First-principles data

* bare (111) face of rhodium, MoO2Cl2 adsorbed on a full inhibitor layer of butanethiol (bound by BuSH → C4H9S* + ½ H2; 7.0 per nm²), 0.99 nm² surface unit cell, gas-phase pressure of 10 Pa: transition-state theory on r²SCAN+rVV10 (remark: not checked against measurements; r2SCAN+rVV10's magnetism here may be an artefact; with estimated vibrations) log10 of the equilibrium fractional coverage by the intact molecule, ignoring reactions (400 °C) -9.3
* bare (110) face of copper, HfCl4 adsorbed on a full inhibitor layer of (dimethylamino)trimethylsilane (bound by SiMe3(NMe2) → SiC5H14N* + ½ H2; 1.9 per nm²), cell footprint 1.08 nm²: transition-state theory on optB88-vdW//r²SCAN+rVV10 (remark: not checked against measurements; with estimated vibrations) Arrhenius activation energy of molecular desorption (250 °C) 0.92 eV, log10 of the rate constant of molecular desorption in s⁻¹ (150 °C) 6.3, log10 of the rate constant of molecular desorption in s⁻¹ (250 °C) 8.4, log10 of the rate constant of molecular desorption in s⁻¹ (350 °C) 9.8
* bare (110) face of tungsten, bis(acetylacetonato)dioxomolybdenum adsorbed on a full inhibitor layer of (dimethylamino)trimethylsilane (bound by SiMe3(NMe2) → SiC5H14N* + ½ H2; 2.0 per nm²), less one molecule per cell,, 1.48 nm² surface unit cell, gas-phase pressure of 10 Pa: transition-state theory on r²SCAN+rVV10 (remark: not checked against measurements; with estimated vibrations) log10 of the equilibrium fractional coverage by the intact molecule, ignoring reactions (250 °C) 0.0
* bare (110) face of molybdenum, reaction Si(OH)(OtBu)3 → Si(OtBu)3* + OH* (Si(OH)(OtBu)3 = tris(tert-butoxy)(hydroxy)silane) at a full inhibitor layer of aniline (bound by aniline → C6H6N* + ½ H2; 2.6 per nm²), 1.54 nm² surface unit cell, gas-phase pressure of 10 Pa: transition-state theory on optB88-vdW//r²SCAN+rVV10 (remark: not checked against measurements; a product has no bond to the surface, and might desorb; an unconfirmed saddle; other bonds change too; the inhibitors move aside, over an unknown barrier; with estimated vibrations) log10 of the net rate per site in s⁻¹, ignoring competing reactions (150 °C) -29.3, log10 of the net rate per site in s⁻¹, ignoring competing reactions (250 °C) -24.4, log10 of the net rate per site in s⁻¹, ignoring competing reactions (350 °C) -21.0
* m-HfO2(-111) with surface hydroxyls present as bridging OH (2.3 nm⁻²) and terminal OH (2.3 nm⁻²), reaction Ru(tmm)(CO)3 → Ru(tmm)(CO)2* + CO (Ru(tmm)(CO)3 = tricarbonyl(trimethylenemethane)ruthenium) at a full inhibitor layer of (dimethylamino)trimethylsilane (bound by SiMe3(NMe2) + H* → SiC3H9* + C2H7N; 3.1 per nm²), 1.31 nm² surface unit cell, gas-phase pressure of 10 Pa: transition-state theory on r²SCAN+rVV10 (remark: not checked against measurements; from a constrained structure, not a true saddle; the final products' energy is unknown; with estimated vibrations) log10 of the net rate per site in s⁻¹, ignoring competing reactions (150 °C) -54.1, log10 of the net rate per site in s⁻¹, ignoring competing reactions (250 °C) -43.9, log10 of the net rate per site in s⁻¹, ignoring competing reactions (350 °C) -37.0
* bare TiN(100), reaction MoO2Cl2 → MoO2Cl* + Cl* at a full inhibitor layer of hexafluoroacetylacetone (enol) (bound by Hhfac → C5HO2F6* + ½ H2; 2.8 per nm²), 1.78 nm² cell: optB88-vdW//r²SCAN+rVV10 (remark: not checked against measurements; its electronic state is in doubt; the top may be a constrained point on the way into the layer) transition-state energy (relative to the separated reactants) 0.81 eV, shift of the transition-state energy by the inhibitor (inhibited less uninhibited surface, each at its best site) 4.29 eV
* bare (0001) face of ruthenium, tetrakis(dimethylamido)hafnium adsorbed on a full inhibitor layer of butylsilane (bound by SiH3(nBu) → SiC4H10* + H2; 6.3 per nm²), cell footprint 1.57 nm²: r²SCAN+rVV10 (remark: the reference layer relaxed to a lower form) shortest distance from the molecule's Hf to an inhibitor's H 3.46 Å, height of the precursor's Hf above the undisturbed layer's top heavy atom 4.1 Å, net Bader charge of the adsorbed molecule 0.02 e
* bare (0001) face of cobalt, reaction [C4H10O3P]* + Ru(tmm)(CO)3 → [C4H10O3P]Ru(tmm)(CO)2* + CO (Ru(tmm)(CO)3 = tricarbonyl(trimethylenemethane)ruthenium) at a full inhibitor layer of butylphosphonic acid (bound by BuPO3H2 → PC4H10O3* + ½ H2; 5.4 per nm²), cell footprint 1.47 nm²: rev-vdW-DF2//r²SCAN+rVV10 (remark: not checked against measurements; a structure isn't fully relaxed; from a constrained structure, not a true saddle) transition-state energy (relative to the separated reactants) 6.78 eV, activation barrier (from the adsorbed state) 7.07 eV
* a-Si3N4 with 4.3 F/nm² and 4.3 NH/nm², reaction RuCp2 → Ru(C5H5)* + C5H5* (opening one of the surface's Si-N bonds; RuCp2 = bis(cyclopentadienyl)ruthenium), 1.16 nm² surface unit cell, gas-phase pressure of 10 Pa: transition-state theory on optB88-vdW//r²SCAN+rVV10 (remark: r2SCAN+rVV10 missed its lab check on sticking probabilities; a higher saddle may lie on the way; crowded by its periodic images; its edge-sharing tetrahedra may be unusually reactive; one patch of a glass that a learned potential made; the product can fall back, so it assumes a further step that takes 1 s; the saddle covers only part of the step; the slab has a lower form; with estimated vibrations) log10 of the net rate per site in s⁻¹, ignoring competing reactions (150 °C) -32.0, log10 of the net rate per site in s⁻¹, ignoring competing reactions (250 °C) -28.3, log10 of the net rate per site in s⁻¹, ignoring competing reactions (350 °C) -25.8, log10 of the net rate per site in s⁻¹, ignoring competing reactions (450 °C) -24.0
* a-InGaZnO4 (6.9 OH/nm²), reaction O-H* + RuCp2 → O-Ru(C5H5)* + CpH (RuCp2 = bis(cyclopentadienyl)ruthenium), cell footprint 1.16 nm²: rev-vdW-DF2//r²SCAN+rVV10 (remark: not checked against measurements; one patch of a glass that a learned potential made; the slab has a lower form) reaction energy (from the separated reactants to the adsorbed products) 0.27 eV, reaction energy (from the separated reactants to the separated products) 1.88 eV, reaction energy (from the separated reactants to the separated products, with the surface annealed) 1.67 eV, desorption energy of the gaseous product 1.60 eV
* a-SiO2 (4.1 OH/nm²), tetrakis(dimethylamido)hafnium adsorbed on a full inhibitor layer of (dimethylamino)dimethyl(octyl)silane (bound by SiMe2(nOct)(NMe2) + H* → SiC10H23* + C2H7N; 2.8 per nm²), cell footprint 1.45 nm²: r²SCAN+rVV10 (remark: one patch of a glass that a learned potential made; the slab has a lower form) shortest distance from the molecule's H to an inhibitor's H 2.26 Å, height of the precursor's Hf above the undisturbed layer's top heavy atom -0.8 Å, net Bader charge of the adsorbed molecule 0.02 e
* (110)-oriented silicon terminated with one hydrogen per topmost surface atom, reaction Si-H* + Hf(NEtMe)4 → Si-NEtMe* + HfH(NEtMe)3 (Hf(NEtMe)4 = tetrakis(ethylmethylamido)hafnium), cell footprint 1.25 nm²: r²SCAN+rVV10 (remark: this method missed its lab check on barriers; from a constrained structure, not a true saddle) transition-state energy (relative to the separated reactants) 0.70 eV
* a-MoO3 surface (4.1 OH nm⁻²) representing the native oxide of molybdenum, H2 adsorbed on a full inhibitor layer of 3-hexyne (bound by hexyne + H* → C6H11*; 2.7 per nm²), cell footprint 1.46 nm²: r²SCAN+rVV10 (remark: this method missed its lab check on layers' densities and losses; one patch of a glass that a learned potential made) molecular adsorption energy (negative if bound) -0.14 eV
* amorphous Al2O3 with 7.2 OH per nm², reaction butanal → butanal* (bound by its C and its O, with one of the surface's OH pulled off it and onto the C in the product's settled form), 1.11 nm² cell, gas at 10 Pa: transition-state theory on rev-vdW-DF2//r²SCAN+rVV10 (remark: this method missed its lab check on sticking probabilities; includes a surface proton's move; one patch of a glass that a learned potential made; the product can fall back, so it assumes a further step that takes 1 s; the slab has a lower form) log10 of the net rate per site in s⁻¹, ignoring competing reactions (150 °C) -6.9, log10 of the net rate per site in s⁻¹, ignoring competing reactions (250 °C) -7.7, log10 of the net rate per site in s⁻¹, ignoring competing reactions (350 °C) -8.8, log10 of the net rate per site in s⁻¹, ignoring competing reactions (450 °C) -9.7
* AlN(0001), with NH2 on three in four of the top Al atoms and NH3 on the rest, carrying the product of N-H* + Ru(EtCp)(NC4H4) → N-Ru(EtCp)* + pyrrole, reaction Ru(EtCp)* + H2 → RuH(EtCp)* + H* (with that H on an atom that held the fragment), 1.00 nm² surface unit cell, gas-phase pressure of 10 Pa: transition-state theory on rev-vdW-DF2//r²SCAN+rVV10 (remark: not checked against measurements; the polar slab has an unscreened field; the precursor's own reaction is doubtful) Arrhenius activation energy of the reaction from the adsorbed state (250 °C) 0.91 eV, log10 of the rate constant of the reaction from the adsorbed state in s⁻¹ (250 °C) 1.4, log10 of the reverse rate constant in s⁻¹ (250 °C) 6.3, log10 of the forward rate per site in s⁻¹, ignoring the reverse reaction (250 °C) -6.1
* bare WC(0001) with W termination, reaction HfCp(NMe2)3 → C11H22HfN3* + H* (by C-H scission; HfCp(NMe2)3 = (cyclopentadienyl)tris(dimethylamido)hafnium), 0.88 nm² surface unit cell, gas-phase pressure of 10 Pa: transition-state theory on rev-vdW-DF2//r²SCAN+rVV10 (remark: this method missed its lab check on sticking probabilities; crowded by its periodic images) log10 of the net rate per site in s⁻¹, ignoring competing reactions (150 °C) 4.1, log10 of the net rate per site in s⁻¹, ignoring competing reactions (250 °C) 4.1, log10 of the net rate per site in s⁻¹, ignoring competing reactions (350 °C) 4.0, log10 of the net rate per site in s⁻¹, ignoring competing reactions (450 °C) 4.0
* pristine Si–Co–Si trilayer-terminated CoSi2(111), MoO2Cl2 adsorbed on a full inhibitor layer of aniline (bound by aniline → C6H6N* + H*; 3.6 per nm²), less one molecule per cell,, 1.10 nm² surface unit cell, gas-phase pressure of 10 Pa: transition-state theory on optB88-vdW//r²SCAN+rVV10 (remark: not checked against measurements; with estimated vibrations) log10 of the equilibrium fractional coverage by the intact molecule, ignoring reactions (400 °C) 0.0
* disordered RuO2/Ru(0001) with 3.8 OH nm⁻², a stand-in for ruthenium's native oxide, reaction O-H* + Zr(NMe2)4 → O-Zr(NMe2)3* + HNMe2 (Zr(NMe2)4 = tetrakis(dimethylamido)zirconium), cell footprint 1.57 nm²: RPBE//r²SCAN+rVV10 (remark: r2SCAN+rVV10 missed its lab check on barriers; its electronic state is in doubt; one patch of a glass that a learned potential made) transition-state energy (relative to the separated reactants) 0.01 eV
* hydroxylated wurtzite ZnO(0001), with 5.6 bridging OH per nm², reaction O-[C3H9Si]* + HfCl4 → O-HfCl3* + [C3H9Si]Cl at a full inhibitor layer of (dimethylamino)trimethylsilane (bound by SiMe3(NMe2) + H* → SiC3H9* + C2H7N; 2.8 per nm²), less one molecule per cell,, 1.44 nm² cell: HSE06-D3(BJ)//r²SCAN+rVV10 (remark: not checked against measurements; an unconfirmed saddle; the polar slab has an unscreened field) transition-state energy (relative to the separated reactants) -1.40 eV, activation barrier (from the adsorbed state) 2.50 eV
* clean distorted cubic-phase TaN(100), reaction [C2H6N]* + HfCl4 → Cl* + [C2H6N]HfCl3 at a full inhibitor layer of bis(dimethylamino)dimethylsilane (bound by SiMe2(NMe2)2 → SiC4H12N* + C2H6N*; 1.3 per nm²), 1.54 nm² surface unit cell, gas-phase pressure of 10 Pa: transition-state theory on optB88-vdW//r²SCAN+rVV10 (remark: not checked against measurements; from a constrained structure, not a true saddle; its electronic state is in doubt; the ideal slab's distortion is peculiar to this cell; the true top may be higher; with estimated vibrations) Arrhenius activation energy of the reaction from the adsorbed state (250 °C) 1.25 eV, log10 of the rate constant of the reaction from the adsorbed state in s⁻¹ (250 °C) 1.1, log10 of the reaction probability per collision (250 °C) -4.6
* (0001)-oriented hexagonal La2O3 with a hydroxyl-terminated surface carrying 10.0 OH sites per nm², reaction O-H* + MoO2Cl2 → O-MoOCl2(OH)*, cell footprint 1.20 nm²: r²SCAN+rVV10 (remark: other bonds change too; the slab has a lower form; the surface has many forms, and lower ones may exist) length of the new H-O bond in the product 0.97 Å, length of the new Mo-O bond in the product 1.80 Å
* bare Cu(111) versus α-cristobalite SiO2(101) with 4.9 Si-H per nm², initial uptake of (cyclopentadienyl)tris(dimethylamido)hafnium with no inhibitor, gas-phase precursor at a pressure of 10 Pa: transition-state theory on rev-vdW-DF2//r²SCAN+rVV10 (no better than guessing on published processes) (remark: this method missed its lab check on sticking probabilities; first steps on ideal surfaces, not a film's selectivity; the limits are for a further step that takes 1 s or no time; this approach missed its lab check on selectivity; uptake on Cu(111) may be too high; uptake on H-terminated cristobalite may be too low) lower limit of log10 of the uptake rate on Cu(111) over that on H-terminated cristobalite (150 °C) 11.4, lower limit of log10 of the uptake rate on Cu(111) over that on H-terminated cristobalite (250 °C) 9.6, lower limit of log10 of the uptake rate on Cu(111) over that on H-terminated cristobalite (350 °C) 8.4, upper limit of log10 of the uptake rate on Cu(111) over that on H-terminated cristobalite (150 °C) 35.4, upper limit of log10 of the uptake rate on Cu(111) over that on H-terminated cristobalite (250 °C) 29.0, upper limit of log10 of the uptake rate on Cu(111) over that on H-terminated cristobalite (350 °C) 24.6
* bare β-Mo2N(001), MoO2Cl2 adsorbed, 1.44 nm² cell, gas at 10 Pa: transition-state theory on rev-vdW-DF2//r²SCAN+rVV10 (remark: not checked against measurements; its electronic state is in doubt; r2SCAN+rVV10's magnetism here may be an artefact; the slab has a lower form) log10 of the equilibrium fractional coverage by the intact molecule, ignoring reactions (250 °C) 0.0
* bare (111) face of platinum, reaction Ru(acac)2(CO)2 → Ru(acac)(CO)2* + acac* (Ru(acac)2(CO)2 = bis(acetylacetonato)dicarbonylruthenium), 1.67 nm² surface unit cell, gas-phase pressure of 10 Pa: transition-state theory on rev-vdW-DF2//r²SCAN+rVV10 (remark: this method missed its lab check on sticking probabilities; a higher saddle may lie on the way; its electronic state is in doubt; the adsorbed molecule has a nearly broken bond; the product can fall back, so it assumes a further step that takes 1 s; the saddle may be that of another motion; with estimated vibrations) log10 of the net rate per site in s⁻¹, ignoring competing reactions (150 °C) 0.3, log10 of the net rate per site in s⁻¹, ignoring competing reactions (250 °C) 0.1, log10 of the net rate per site in s⁻¹, ignoring competing reactions (350 °C) -0.1, log10 of the net rate per site in s⁻¹, ignoring competing reactions (450 °C) -1.2
* amorphous WO3 slab with a surface OH density of 4.1 per nm², modeling the native oxide on tungsten, MoCl5 adsorbed on a full inhibitor layer of 3-hexyne (bound by hexyne + H* → C6H11*; 2.7 per nm²), cell footprint 1.46 nm²: rev-vdW-DF2//r²SCAN+rVV10 (remark: not checked against measurements; one patch of a glass that a learned potential made) molecular adsorption energy (negative if bound) -0.67 eV